Calculated properties

formula; case; theory; remark; result
bond scission of adsorbed CFO that gives CO* and F* on iridium (100); -; rev-vdW-DF2; not checked against measurements; energy change of the surface reaction, each species adsorbed on its own -0.74 eV
amorphous SiO₂ with an areal OH density of 4.1 groups/nm²; "reaction O-H* + O-GeCl3* → (O)2GeCl2* + HCl (later ligand exchange; following O-H* + GeCl4 → O-GeCl3* + HCl; the grafted Ge is bonded to one O of the surface), 1.45 nm² supercell"; HSE06-D3(BJ)//r2SCAN+rVV10; "not checked against measurements; one patch of a glass that a learned potential made"; "ΔE_rxn (separated products) 0.75 eV; best-site reaction energy, products separated 0.62 eV; reaction energy to the adsorbed products, before desorption 0.44 eV; desorption energy E_des (gaseous product) 0.32 eV"
NH* + O* → OH* + N* on the mixed aluminum–ruthenium-terminated (110) surface of RuAl; -; rev-vdW-DF2; not checked against measurements; energy change of the surface reaction, each species adsorbed on its own 0.47 eV
otherwise H-covered Ge(001)-2×1; "reaction SiH2Cl2(g) → SiHCl2* + H* (dissociative adsorption; SiHCl2 goes to the Sn atom and H to the Ge atom) at the two atoms of one dimer (bare Ge and bare Sn), 2.56 nm² cell"; rev-vdW-DF2//r2SCAN+rVV10; "not checked against measurements; one fragment hasn't reached its own site; other bonds change too; the product isn't quite the equation's"; energy change on going from the separated reactants to the product -0.34 eV
*Hf(NH)I₃ → *Hf(NH)I₂ + *I on the Hf/N-terminated HfN(100) facet; -; RPBE//rev-vdW-DF2; this method puts whole depositions too far uphill; energy change of the surface reaction, each species adsorbed on its own 0.24 eV
the reaction SiH3CH3* → CH3* + SiH3* on Si-terminated Mo3Si(110) precovered with 7.4 CH3 per nm²; 1.35 nm² cell; rev-vdW-DF2; "not checked against measurements; the layer rearranges into a higher form than its reference, and a lower one may exist; the layer rearranges into a lower form than its reference; the layer has a lower arrangement that the search missed"; energy change of the surface reaction, each species adsorbed on its own 0.57 eV
unpassivated GaP(110) surface; "etch step (*P)2(*PH)GaBr → the surface without it + GaBr(g) (GaBr leaving; once the site has reacted with 1 HBr), 1.25 nm² supercell"; r2SCAN+rVV10; "not checked against measurements; it's only for a move to another site"; reaction energy to the adsorbed products, before desorption 2.01 eV
hydroxylated hexagonal La2O3(0001), with 10.0 OH per nm²; "reaction O-H* + O-Ta(NtBu)(NEt2)2* → (O)2Ta(NtBu)(NEt2)* + HNEt2 (later ligand exchange; following O-H* + Ta(NtBu)(NEt2)3 → O-Ta(NtBu)(NEt2)2* + HNEt2; the grafted Ta is bonded to one O and one OH of the surface), 1.20 nm² cell"; rev-vdW-DF2//r2SCAN+rVV10; "not checked against measurements; may be largely strain; other bonds change too"; "ΔE_rxn (separated products) 1.01 eV; reaction energy to the adsorbed products, before desorption 0.14 eV; desorption energy E_des (gaseous product) 0.87 eV"
reaction SiH₂I₂* → SiH₂I* + I* on Si-terminated IrSi(011) (axes b < a < c) precovered with 7.6 Si per nm²; supercell area of 1.57 nm²; RPBE//rev-vdW-DF2; "not checked against measurements; the surface itself rearranges"; energy change of the surface reaction, each species adsorbed on its own -0.96 eV
surface reaction CH₃CH(CH₃)NCHCH₃* → CH₃CH(CH₃)NCCH₃* + H* over η2-CuAl(001) (Al/Cu termination, b < c < a setting); -; r2SCAN+rVV10//rev-vdW-DF2; not checked against measurements; energy change of the surface reaction, each species adsorbed on its own 0.06 eV
borosilicate glass (BSG) with 4 B atoms per 15 Si atoms (Si₃₀B₈O₇₂ cell); reaction Si-O + HCl → Si-Cl + H-O of one molecule with one Si-O bond, arithmetic mean across 3 typical bonds; r2SCAN+rVV10; "this method missed its lab check on reaction energies; the glass is a bond-switching model"; reaction energy relative to the gas-phase molecule and the pristine glass (negative = exothermic) 0.89 eV
the reaction Al(CH3)2Cl* → Al(CH3)Cl* + CH3* on Al-terminated NiAl(100); -; rev-vdW-DF2; this method puts whole depositions too far uphill; energy change of the surface reaction, each species adsorbed on its own -0.46 eV
bond scission in SiICH₃* to give CH₃* and SiI* on ZrSi₂(021) with Si termination (axis convention c < a < b); -; r2SCAN+rVV10//rev-vdW-DF2; not checked against measurements; energy change of the surface reaction, each species adsorbed on its own -0.63 eV
formation of Al(CH₃)₂* and H* from AlH(CH₃)₂* on the Al/Ir-terminated IrAl(110) slab with Al preadsorbed at an areal density of 3.9 nm⁻²; supercell area of 1.02 nm²; optB88-vdW//rev-vdW-DF2; "this method puts whole depositions too far uphill; it may split as it lands"; energy change of the surface reaction, each species adsorbed on its own -0.79 eV
the reaction CH2CNHCH* → CH2CNHC* + H* on Ni(111); -; rev-vdW-DF2; not checked against measurements; energy change of the surface reaction, each species adsorbed on its own 0.08 eV
H-Si(100) surface (2×1, 1 H on each dimer atom); "etch step H(g) → H (on the site's neighbour Si), with none of the surface's bonds parted, though Si-Si is stretched to 2.9 Å (the first reaction of H• near the C-Si back bond of (*Si)2(*SiH)CH; C in place of the reacting Si atom), cell area 1.18 nm²"; HSE06-D3(BJ)//r2SCAN+rVV10 with a ωB97M-V cluster correction; not checked against measurements; E_rxn (product minus isolated reactants) -0.97 eV